Calculations on a Mg atom occupying an In lattice site (Mg_In) in fluorite-type PtIn2 (1 out of 16) with DFT (r2SCAN) yield a unit-cell parameter a of 6.395 Å, a mean distance between the dopant and its 4 nearest neighbours of 2.775 Å and a volume change per atom of -0.423 %.
With PET-MAD-S 1.6 (machine-learned potential), we obtain for monoclinic ordered Sc0.25In0.25Ga0.25Al0.25N (Pm) a ΔH_mix relative to ScIn2AlN4 (Pm) and ScGa2AlN4 (Pm) of 43.04 meV per atom.
With DFT (r2SCAN), we obtain for a Mg atom occupying a Tl lattice site (Mg_Tl) in monoclinic HgTl2SnI4 (C2/m) (with 25% magnesium) (remark: doubtful: the cells may differ in a second way, such as a distortion that only some of them made, so their differences needn't come from the stated change) a volume change per atom of 4.861 %.
Calculations on a neutral missing S atom (v_S) (site 2 of 2) in rhombohedral ordered PbS0.75Se0.25 (R-3m) (supercell size: 32 atoms) with DFT-PBEsol (remark: doubtful) yield a net spin magnetization integrated over the cell of 0.213 μB and a maximum atom-resolved spin moment of 0.023 μB.
Calculations on V2WMoSi8 (P2/m) with DFT-PBEsol yield a DOS within ~0.4 eV of E_F of 0.325 states/eV per atom.
With PET-OMat-S (machine-learned potential), we obtain for orthorhombic ordered Ta0.75Nb0.25Pt2 (Immm) a B_0 of 236 GPa.
Calculations on a sheet of rhombohedral titanium dichloride (TiCl2) (R3m) (4 monolayers) with r2SCAN+rVV10 (remark: doubtful) yield a conduction band minimum below the vacuum level of 3.50 eV.
With DD-r2SCANH, we obtain for a neutral missing Y atom (v_Y) in rhombohedral YCd2SbO6 (R3) (supercell size: 40 atoms) a calculated maximum gap around the Fermi energy of 2.220 eV, a calculated electronic gap between occupied and empty levels of 1.263 eV, a net spin magnetization integrated over the cell of 3 μB and a maximum atom-resolved spin moment of 0.542 μB.
Calculations on a sheet of monoclinic RhTeBr (C2/m) (3 monolayers) with DFT (LDA) yield a conduction band minimum below the vacuum level of 4.71 eV.
With GW (G0W0 from PBEsol), we obtain for a sheet of trigonal LaTlI (P-3m1) (thickness 1 layer) a calculated band gap E_g of 0.75 eV.
With WC, we obtain for a (0001) film of cobalt (Co) (t ≈ 10 Å, outermost Co atoms replaced with Rh) a total magnetic moment per atom of 1.16 μ_B/atom.
Calculations on the (110) face of cubic ScPdCuSn (F-43m) (t_film = 4.5 Å) with hybrid DFT (HSE06) yield a calculated band gap E_g of 0.00 eV.
Calculations on orthorhombic Ca2MgAsSb (Cmc21) with PET-OMat-S (machine-learned potential) yield a volume of 28.3 Å³ per atom.
With PET-OMat-S (machine-learned potential), we obtain for monoclinic Hf2ZrPdNiCuAl3 (Pm) a Hill-averaged shear modulus G_H of 53.50 GPa, a Young's modulus (Voigt–Reuss–Hill average) of 140.7 GPa, a maximum phonon frequency at Γ (simulation cell) of 331.5 cm-1, a ΔH_mix relative to Zr3PdNiCuAl3 (P-6) and Hf3PdNiCuAl3 (P-6) of -1.724 meV per atom, a polycrystalline Poisson's ratio ν (Hill average) of 0.315 and a speed of sound (longitudinal, polycrystalline) of 4.853 km/s.
With DFT (r2SCAN), we obtain for the (100) surface of LaGaAl3 (I4mm) (8.5 Å film) a workfunction of 3.82 eV.
With DFT (r2SCAN), we obtain for rhombohedral NaBa3SrTa3O12 (R-3m) a formation energy from the elements of -3.17 eV/atom.
With DFT (LDA), we obtain for the neutral P self-interstitial (P_i) in tetragonal ordered In0.25Al0.75P (P-4m2) (supercell size: 64 atoms) a calculated maximum gap around the Fermi energy of 1.104 eV and a calculated electronic gap between occupied and empty levels of 0.000 eV.
With DFT-PBEsol, we obtain for La substituting for Ca in Ca2RuIr3Si4 (P-4m2) (1 in 8) a DOS within ~0.4 eV of E_F of 0.462 states/eV per atom.
With hybrid DFT (HSE06), we obtain for the (101) face of tetragonal ScNi2Cu4 (I4/mmm) (t_film = 3.7 Å) a DOS within ~0.2 eV of E_F of 0.303 states/eV per atom.
With MACE-MPA-0 (machine-learned potential), we obtain for the (001) face of monoclinic Al2V2O7 (C2/c) (t_film = 4.8 Å) a surface energy per unit area of 1.14 J/m^2.
Calculations on a neutral W-on-S antisite (site 5 of 7) in W3MoS7Se (Pm) (24-atom cell) with DFT (r2SCAN) yield a net spin magnetization integrated over the cell of 2 μB and a maximum atom-resolved spin moment of 1.264 μB.
Calculations on a Sb atom occupying an As lattice site (Sb_As) in tetragonal La4GeAs2 (I-42d) (1 out of 8) with BEEF-vdW (remark: doubtful: it includes the strain energy of another functional's geometry) yield a substitutional energy of 0.60 eV.
With DFT-PBEsol, we obtain for Pb5S4Se (I4/m) a B_0 of 59 GPa.
Calculations on a Br atom occupying a S lattice site (Br_S) (site 1 of 2) in monoclinic Sn4AsSeS2 (P2/m) (1 out of 8) with OFR2 yield a DOS within ~0.4 eV of E_F of 0.317 states/eV per atom.